First-principles data

individual Sn atom on the (111) surface of Ir
functional: RPBE
remark: the same calculation in r2SCAN+rVV10 missed its lab check on barriers
E_a for hopping along the fast-diffusion direction: 0.106 eV

amorphous indium gallium oxide with an atomic In:Ga ratio of 2:1, O atom (neighbours Ga at 1.93 Å (which has 5 O), In at 2.11 Å (6 O), In at 2.18 Å (5 O); 1.87 Å from the defect) at an O vacancy (charge +2; the missing O was bonded to 3 In and 1 Ga; nearest metals Ga at 2.1 Å, In at 2.2 Å, In at 2.6 Å, In at 2.6 Å and Ga at 3.3 Å)
functional: r2SCAN with a full core hole
remark: such values missed their lab check; a learned potential made the glass
O K-edge onset energy relative to that of the same atom in the defect-free cell: -0.14 eV
O K-edge XANES centroid shift (same atom, with defect minus without): 0.03 eV

a-ZrSiO₄, one H2O molecule, at one cell's bottleneck, in a ring of 4 Zr, 3 Si and 7 O atoms, centred 2.29 Å from the nearest atom of the undisturbed glass, closest contact H to O 1.90 Å
functional: PBE0-D3(BJ) on r2SCAN+rVV10 geometries
remark: not checked against measurements; a learned potential made the glass; for the intact gas, which may also react with the glass
bottleneck energy of the easiest permeation path through the glass, relative to the permeant in vacuum: -0.15 eV
migration barrier from the lowest-energy site to the highest saddle point on the most favorable path through the glass: 1.09 eV

aqueous cleavage of the B-N bond of B(NH₂)(OH)-NHB(NH₂)₂ (a cluster model of boron nitride) by water, neat H₂O, associative path, 3 added explicit H₂O
functional: DLPNO-CCSD(T)/CBS//B3LYP-D4 plus ωB97M-V/SMD solvation
remark: this method missed its lab check; in ωB97M-V/SMD it lies below a neighboring minimum, so is no barrier from that side
Gibbs free energy of the first transition state (B-O bond formation) relative to the separated reactants at 25 °C: 83.6 kJ mol⁻¹
relative Gibbs energy of the third transition state (hydrogen transfer, 25 °C, separated reactants = 0): 37.8 kJ mol⁻¹

InSb:Mg (F-43m, N_Mg = 4.5×10²⁰ cm⁻³, 3.12% of In sites), periodically arranged neutral impurities, cell dimensions from r2SCAN+rVV10 for the undoped crystal, no spin-orbit interaction
functional: r²SCAN
remark: the same calculation in HSE06 missed its lab check
computed doping-induced band gap change between the host-like band edges: 0.064 eV

cubic boron monoarsenide (F4̄3m, no. 216), germanium-for-boron substitution, total magnetization (μB): 0 for q = +1, 1 for q = 0
functional: HISS
generalized coordinate change ΔQ, charge states +1/0: 0.35 amu^½ Å
maximum displacement of any atom between the q = +1 and q = 0 geometries: 0.02 Å

Si0.5Ge0.5(100)-(2×1), with one H on each dimer atom, then modified (added HF: 4.9 per nm²), recoil ejection of H from the surface, kick along the outward normal to the H atom, which has 1 H-Ge bond to the surface and lies 0.91 Å below the highest atom, 1.22 nm² cell at 0 K
functional: RPBE on r2SCAN geometries
remark: not checked against measurements
neutral H removal energy at frozen geometry: 3.24 eV

zinc-blende cadmium(II) telluride (F4̄3m, no. 216), tellurium-site vacancy, charge-state-specific ground-state geometry
functional: r²SCAN
remark: not checked against measurements
relaxation volume ΔV_rel of the +2 charge state, Fermi energy at the valence band edge: 37.4 Å³
relaxation volume for q = +2, E_F at the CBM: 62.9 Å³
∂E^f/∂ε_biax, (001) plane, tensile ε > 0, q = +2, E_F = VBM: -62 meV/%
strain coefficient of the formation energy for uniaxial stress along [110], tension positive, charge state q = +2, E_F = VBM: -31 meV/%

otherwise uncovered (001) face of silicon in its 2×1 reconstruction, band of the Si-H stretch of SiH bonded to three Si (one mode per cell) at the reacting site before the step Br* + H* → HBr(g) (at the two atoms of one dimer (Si-Br and Si-H)), in-plane cell area of 2.4 nm²
functional: r2SCAN+rVV10
mean length of the bonds involved in the stretch: 1.489 Å
interatomic force constant along the bond axis, from the Cartesian Hessian: 16.4 eV/Å²

rhombohedral lanthanum aluminum oxide (R3̄c, no. 167), hafnium-for-aluminum substitution complexed with a lanthanum-site vacancy, charge -2, atom: O with 1 Al at 1.81 Å, 1 Hf at 1.97 Å and 3 La at 2.71 to 2.78 Å, 2.0 Å from the defect
functional: r2SCAN ΔSCF
remark: such values missed their lab check
O 1s binding energy shift with respect to the pristine bulk: -0.16 eV
initial-state O 1s binding-energy shift with respect to the pristine crystal: -0.13 eV
final-state relaxation contribution to the O 1s BE shift from the perfect-lattice value: -0.03 eV

galena (lead sulphide), tungsten-for-lead substitution, atoms exchanged with reservoirs of the pure elements
functional: r2SCAN+rVV10 with HSE06 band edges
remark: not checked against measurements
E_form (E_F at midgap): 1.92 eV
preferred defect charge q with the electron chemical potential at mid-gap: 3 e

BCl3 adsorbed on AlN(10-10), with one NH2 on each top Al and one H on each top N, coverage 1.08 per nm², intact
functional: r2SCAN+rVV10
remark: not checked against measurements
adsorbate binding energy E_b (more negative = stronger binding): -1.74 eV

MgO (Fm-3m), Ti on Mg's site next to interstitial H, charge -1, spin 1, about C3v symmetry, nucleus: O with 6 Mg at 2.09 to 2.12 Å, 3.61 Å from the atom with the most spin, mean of 3 alike
functional: r2SCAN on HSE06 geometries
remark: in a test radical the isotropic part was over 25% off the all-electron value
a_iso(¹⁷O): -0.52 MHz
axial component of the ¹⁷O hyperfine tensor, (A∥ − A_iso)/2: -0.35 MHz

Si-doped GaAlAs₂ (P-4m2, 1.4×10²¹ cm⁻³, 12.5% of Al sites substituted), neutral dopants arranged periodically in an ordered alloy, fixed undoped r2SCAN cell, without spin-orbit interaction
functional: LAK on r2SCAN geometries
remark: not checked against measurements
computed bandgap of the undoped material: 1.808 eV

DB_In (back bonds to 2 As + 1 O) near the Al₂O₃/InAs interface on the In-terminated (001) face of InAs, 0.5 Å into the InAs from interface 2, the lower cation-terminated (001) face of InAs against Al2O3, Fermi level at the VBM of InAs, against H2 molecules
functional: HISS
remark: one site in one model; not checked against measurements
E^f (q = 0), H-passivated site as reference: 0.37 eV

a-GeSe, one Ar atom
functional: transition-state theory on rev-vdW-DF2 on r2SCAN+rVV10 geometries
remark: not checked against measurements; a learned potential made the glass; uncertain by an order of magnitude or more; a real film may be far more permeable; in some cells the top is approximate, as no saddle converged, or what the saddle joins is unconfirmed, or the barrier is only a lower bound for its path, or a lower path may be missing
log₁₀[P/(mol m⁻¹ s⁻¹ Pa⁻¹)] for the dilute gas at 25 °C, 5-cell median: -38.2
log₁₀[P/(mol m⁻¹ s⁻¹ Pa⁻¹)] for the dilute gas at 200 °C, 5-cell median: -29.2
log₁₀[P/(mol m⁻¹ s⁻¹ Pa⁻¹)] for the dilute gas at 400 °C, 5-cell median: -24.6

interstitial O in amorphous In-Ga-Zn oxide (In:Ga:Zn = 2:1:1), at a site where it rests at charge 0 as a peroxide ion, with O bonded to In at 2.25 Å, In at 2.34 Å, and O bonded to In at 2.23 Å, In at 2.29 Å, In at 2.30 Å
functional: r²SCAN
remark: a learned potential made the glass; not checked against measurements, and a related check on crystals missed; one site in one model; includes a lasting rearrangement of the glass
(0/-2) CTL above the VBM: 0.39 eV

amorphous Si₃N₄ functionalized with NH₂ (4.3/nm²) and NH (4.3/nm²), etch step (*N)3SiF + HF(g) + HF(g) → (*N)2SiF2 + *NH + HF(g) (HF breaking the Si-N back bond, with a second HF as the proton's relay), attack on the 1.78 Å bond of the Si with pre-reaction bonds to F (1.60 Å) and N (1.73, 1.76, 1.78 Å), in a cell of 1.16 nm²
functional: r2SCAN+rVV10
remark: its edge-sharing tetrahedra may be unusually reactive; one patch of a glass that a learned potential made; one site of one small amorphous model; the surface is metastable, as it has a lower form
slab HOMO energy vs. vacuum after reaction, with any gas-phase product removed: -5.01 eV
lowest unoccupied eigenvalue of the reacted slab, referenced to the vacuum level, with no gas-phase products present: -1.09 eV
dipole moment change Δμ_z per cell (z pointing out of the surface, after minus before the step, any volatile product removed): -0.06 e Å

V_Si near the interface in SiO₂/4H-SiC model 3, with SiO₂ on both polar faces, depth 5.8 Å in 4H-SiC from interface 1, Si-face (0001) 4H-SiC/SiO₂, 4-fold C-coordinated site
functional: HSE
remark: one site in one model; the defect moves or rebonds away from this site
net spin polarization N↑ − N↓ in charge state +1: 1 μB
nearest C–C spacing across the vacancy for q = +1: 1.54 Å
largest local magnetic moment by Hirshfeld analysis, on C, charge state +1: 0.48 μB

anatase titanium(IV) oxide, titanium-site vacancy, spin-polarized, total moment 2 μB at charge state 0 and 1 μB at charge state -1, not the lowest-energy structure but a metastable one at charge state -1
functional: HSE
remark: one charge is never the lowest (negative U); such energies were too low in their lab check
Franck-Condon photoionization energy for electron release from charge -1: 3.10 eV

a-Si₂N₂O, reaction Si-N + HCl → Si-Cl + H-N of one molecule with one Si-N bond, lowest of all such bonds tested
functional: r2SCAN on r2SCAN+rVV10 geometries
remark: the same calculation in r2SCAN+rVV10 missed its lab check on reaction energies; a learned potential made the glass
reaction energy relative to the gas-phase molecule and the pristine glass (negative = exothermic): -0.96 eV

3C-carborundum, hydrogen in an interstitial position, spin-polarized, total moment 1 μB at charge state 0 and 0 μB at charge state -1, not the lowest-energy structure but a metastable one at charge state 0
functional: r²SCAN
remark: one charge is never the lowest (negative U); such values missed their lab check
reorganization energy in charge state 0, from the optimized geometry of charge state -1: 0.45 eV
Huang–Rhys factor in charge state 0, starting from the geometry of charge state -1: 6.4
effective phonon energy ħΩ in charge state 0, along the 0/-1 configuration coordinate: 64 meV
reorganization energy in charge state -1, from the optimized geometry of charge state 0: 0.44 eV
Huang–Rhys factor in charge state -1, starting from the geometry of charge state 0: 6.2
effective phonon energy ħΩ in charge state -1, along the 0/-1 configuration coordinate: 65 meV

Ta₂O₅ (amorphous, 4.7 surface OH per nm²), C atom (in C8H20N2OTa; bonded to 2 H, N and C; C-N 1.46 Å, C-C 1.52 Å) of the adsorbed product of the step O-Ta(NtBu)(NEt2)2* + H2O → O-Ta(NtBu)(NEt2)(OH)* + HNEt2 (earlier: Ta(NtBu)(NEt2)3 binds at O-H and loses NEt2 as HNEt2), coverage 0.79 × 10¹⁴ cm⁻²
functional: HSE06 ΔSCF on r2SCAN+rVV10 geometries
remark: not checked against measurements; one small patch, and a learned potential made the glass; the surface is metastable, as it has a lower form; the product may have lower forms
core-level C 1s binding-energy shift (relative to C bonded to 2 H, N and C in gaseous Ta(NtBu)(NEt2)3, a mean over 6 such atoms): -0.72 eV

zinc-blende GaAs (F-43m), interstitial Ti, charge +1, spin 3/2, about Td symmetry, nucleus: As with 4 Ga at 2.45 to 2.46 Å, 6.34 Å from the atom with the most spin, mean of 24 alike
functional: HSE
quadrupole coupling constant e²qQ/h of ⁷⁵As: -3.30 MHz
EFG asymmetry (V_xx − V_yy)/V_zz: 0.83
integrated spin magnetization in the atom's Voronoi volume: 0.003 electrons
atomic p spin population ρ_p (PAW sphere): 0.001 electrons

OH⁻-mediated Si–Ge bond scission in the SiGe model cluster SiH(GeH₃)(SiH₃)-GeH₃ in water, 3 added explicit waters, c(etchant) = 1 mol/L, along the associative path
functional: r2SCAN-D4/SMD//B3LYP-D4
remark: this method missed its lab check; no saddle was found, so a constrained structure stands in for it
Gibbs free energy of TS2 (Si–Ge bond cleavage) relative to the separated reactants at 25 °C: 30.7 kJ mol⁻¹

amorphous InGaZnO4, O atom (of a hydroxyl; neighbours In at 2.05 Å (which has 6 O), In at 2.12 Å (6 O); H at 0.978 Å; 0.98 Å from the defect) at interstitial H (charge +1; as a hydroxyl; nearest metals Ga at 2.3 Å, In at 2.5 Å, Zn at 2.5 Å, In at 2.8 Å and In at 3.4 Å)
functional: LAK on r2SCAN geometries
remark: such values missed their lab check; a learned potential made the glass; includes a lasting rearrangement of the glass; the sign means little, as η is near 1
C_Q(¹⁷O): -6.66 MHz
electric-field-gradient (EFG) asymmetry η: 1

Ru(0001), with a full layer of H in fcc hollows, C atom (in C12H33HfN4, which has no bond to the surface; bonded to 2 H, N and C; C-N 1.46 Å, C-C 1.51 Å) of reacted Hf(NEtMe)4 (turned into C12H33HfN4 (with H from the slab, with no bond to the surface)), coverage 0.63 per nm²
functional: r2SCAN ΔSCF on r2SCAN+rVV10 geometries
remark: not checked against measurements; other products may be lower; the hole is probably overscreened in this small cell
core-level C 1s binding-energy shift (relative to C bonded to 2 H, N and C in gaseous Hf(NEtMe)4, after adding the adsorbate-free surface's work function): 0.19 eV
final-state (screening) part of the C 1s shift (relative to C bonded to 2 H, N and C in gaseous Hf(NEtMe)4, after adding the adsorbate-free surface's work function): -1.43 eV

pristine Mo(110), O atom (bonded to C, and to Mo of the surface) of intact adsorbed Cr(CO)6, coverage 0.89 × 10¹⁴ cm⁻²
functional: r2SCAN on r2SCAN+rVV10 geometries
O Bader charge (ground state): -1.14 e
Bader charge of O with the core hole (hole charge included): -0.77 e
gain in QTAIM electron population of the adsorbate due to the core hole (exaggerates the charge transfer): 0.86

gaseous COBr2, name: carbonyl bromide
functional: r2SCAN-D4//ωB97X-D3(BJ)
remark: not checked against measurements; this method's vertical and adiabatic electronic energies are in an impossible order, so at least one is poor
adiabatic ionization potential (cation consists of loosely bound fragments): 10.68 eV

the reaction Ta(NH3)(Cp)* → Ta(NH3)* + (Cp)* on N-terminated ε-TaN(10-11)
functional: optB88-vdW//rev-vdW-DF2
remark: this method puts whole depositions too far uphill
Δ_rE for separately adsorbed species: 0.66 eV

wurtzite beryllium monoxide (P6₃mc, no. 186), titanium in an interstitial position
functional: HSE
nearest-neighbour Ti–O distance, charge state +4: 1.81 Å
nearest-neighbour Ti–Be distance, charge state -3: 1.98 Å
nearest-neighbour Ti–Be distance, charge state -4: 1.95 Å

amorphous In-Ga-Zn oxide (In:Ga:Zn = 3:2:1), Ga atom (with a share of the trapped electrons; neighbours O at 1.90, 1.94, 1.96 and 2.14 Å; nearest metal In at 2.60 Å; 2.17 Å from the defect) at an O vacancy with one H 2.3 Å away (charge -1; as H on metal; the missing O was bonded to 2 In and 2 Ga; the metals nearest to the vacant site are In at 1.8 Å, Ga at 2.2 Å, In at 2.4 Å, Ga at 2.4 Å and In at 2.8 Å)
functional: r2SCAN ΔSCF
remark: not checked against measurements; a learned potential made the glass; metals trap two of the electrons, and in HSE06 such forms are almost never as stable as charge +1; without the cell's charged background, about 0.2 eV higher per unit of positive charge
Ga 2p core-level shift (CLS) from the mean Ga binding energy in the pristine film: 0.01 eV